First-principles data

Q: What does DFT-r2SCAN give for La2NiH6 (space group Fm-3m)?
A: The E_form is -0.54 eV per atom.

Measurements on SnSe2 (P-3m1) find a formation enthalpy of -124.7 kJ/mol (298 K).
Task: estimate the HSE06+D3 result for SnSe2 (space group Pmc21).
Answer: E_form -0.35 eV per atom

Q: What does DFT-r2SCAN give for SrAlHO2 (space group Ima2)?
A: The E_form is -2.48 eV per atom.

Task: estimate the DFT-r2SCAN result for Mn3AuZn (space group I4mm).
Answer: E_form -0.21 eV per atom